DFT results

Li2Al(CO3)(PO4) [No. 11]
functional: r²SCAN shifted to the HSE06 gap
onset of direct absorption at 1 per μm: 7.80 eV
calculated onset above band gap: 0.06 eV
onset of direct absorption at 10 per μm: 8.71 eV
direct absorption at 589 nm: 0.00 per μm
efficiency of an ideal solar cell 0.5 μm thick by direct absorption: 0.0 %

PbSO3 [P21/m]
functional: r²SCAN shifted to the HSE06 gap+SOC
onset of direct absorption at 1 per μm: 3.86 eV
calculated onset above band gap: 0.00 eV
onset of direct absorption at 10 per μm: 4.30 eV
direct absorption at 589 nm: 0.00 per μm
efficiency of an ideal solar cell 0.5 μm thick by direct absorption: 0.1 %

C12H6N4 [C2/c]
functional: r²SCAN+rVV10 shifted to the HSE06 gap
onset of direct absorption at 1 per μm: 5.38 eV
calculated onset above band gap: 0.34 eV
onset of direct absorption at 10 per μm: 5.46 eV
direct absorption at 589 nm: 0.00 per μm
efficiency of an ideal solar cell 0.5 μm thick by direct absorption: 0.0 %

CaZn(SO4)2 [No. 12]
functional: r²SCAN shifted to the HSE06 gap
onset of direct absorption at 1 per μm: 8.07 eV
calculated onset above band gap: 0.98 eV
onset of direct absorption at 10 per μm: 8.49 eV
direct absorption at 589 nm: 0.00 per μm
efficiency of an ideal solar cell 0.5 μm thick by direct absorption: 0.0 %

Li2SnVBr6 [No. 146]
functional: r²SCAN+U+rVV10 shifted to the HSE06 gap
onset of direct absorption at 1 per μm: 3.63 eV
calculated onset above band gap: 0.11 eV
onset of direct absorption at 10 per μm: 3.79 eV
direct absorption at 589 nm: 0.00 per μm
efficiency of an ideal solar cell 0.5 μm thick by direct absorption: 0.8 %

MnZrO3 [R-3]
functional: r²SCAN+U shifted to the HSE06 gap
onset of direct absorption at 1 per μm: 4.68 eV
calculated onset above band gap: 0.08 eV
onset of direct absorption at 10 per μm: 4.77 eV
direct absorption at 589 nm: 0.00 per μm
efficiency of an ideal solar cell 0.5 μm thick by direct absorption: 0.0 %

MgAl4S7 [Pmn21]
functional: r²SCAN shifted to the HSE06 gap
onset of direct absorption at 1 per μm: 4.27 eV
calculated onset above band gap: 0.21 eV
onset of direct absorption at 10 per μm: 5.03 eV
direct absorption at 589 nm: 0.00 per μm
efficiency of an ideal solar cell 0.5 μm thick by direct absorption: 0.0 %

HoP5O14 [C2/c]
functional: r²SCAN shifted to the HSE06 gap
remark: 4f levels left out
onset of direct absorption at 1 per μm: 8.43 eV
calculated onset above band gap: 0.94 eV
onset of direct absorption at 10 per μm: 8.88 eV
direct absorption at 589 nm: 0.00 per μm
efficiency of an ideal solar cell 0.5 μm thick by direct absorption: 0.0 %

C8H9NO5S [P-1]
functional: r²SCAN+rVV10 shifted to the HSE06 gap
onset of direct absorption at 1 per μm: 3.70 eV
calculated onset above band gap: 0.10 eV
onset of direct absorption at 10 per μm: 3.92 eV
direct absorption at 589 nm: 0.00 per μm
efficiency of an ideal solar cell 0.5 μm thick by direct absorption: 0.6 %

HgThCl6 [R-3]
functional: r²SCAN+rVV10 shifted to the HSE06 gap
onset of direct absorption at 1 per μm: 4.12 eV
calculated onset above band gap: 0.13 eV
onset of direct absorption at 10 per μm: 4.65 eV
direct absorption at 589 nm: 0.00 per μm
efficiency of an ideal solar cell 0.5 μm thick by direct absorption: 0.0 %

C3H8ON2 [No. 18]
functional: r²SCAN+rVV10 shifted to the HSE06 gap
onset of direct absorption at 1 per μm: 6.76 eV
calculated onset above band gap: 0.54 eV
onset of direct absorption at 10 per μm: 6.83 eV
direct absorption at 589 nm: 0.00 per μm
efficiency of an ideal solar cell 0.5 μm thick by direct absorption: 0.0 %

PaCl4F [No. 87]
functional: r²SCAN+rVV10 shifted to the HSE06 gap
onset of direct absorption at 1 per μm: 4.14 eV
calculated onset above band gap: 0.17 eV
onset of direct absorption at 10 per μm: 4.36 eV
direct absorption at 589 nm: 0.00 per μm
efficiency of an ideal solar cell 0.5 μm thick by direct absorption: 0.0 %

CsBe2UF8 [No. 155]
functional: r²SCAN+U shifted to the HSE06 gap
onset of direct absorption at 1 per μm: 3.54 eV
calculated onset above band gap: 0.27 eV
onset of direct absorption at 10 per μm: 4.53 eV
direct absorption at 589 nm: 0.00 per μm
efficiency of an ideal solar cell 0.5 μm thick by direct absorption: 0.4 %

Rb4AuCl3 [No. 65]
functional: r²SCAN+rVV10 shifted to the HSE06 gap
onset of direct absorption at 1 per μm: 3.98 eV
calculated onset above band gap: 0.00 eV
onset of direct absorption at 10 per μm: 4.04 eV
direct absorption at 589 nm: 0.00 per μm
efficiency of an ideal solar cell 0.5 μm thick by direct absorption: 0.0 %

Na2ScInSi4O12 [No. 5]
functional: r²SCAN shifted to the HSE06 gap
onset of direct absorption at 1 per μm: 6.57 eV
calculated onset above band gap: 0.25 eV
onset of direct absorption at 10 per μm: 7.22 eV
direct absorption at 589 nm: 0.00 per μm
efficiency of an ideal solar cell 0.5 μm thick by direct absorption: 0.0 %

C13H11N7O3 [P2/c]
functional: r²SCAN+rVV10 shifted to the HSE06 gap
onset of direct absorption at 1 per μm: 3.23 eV
calculated onset above band gap: 0.03 eV
onset of direct absorption at 10 per μm: 3.91 eV
direct absorption at 589 nm: 0.00 per μm
efficiency of an ideal solar cell 0.5 μm thick by direct absorption: 1.8 %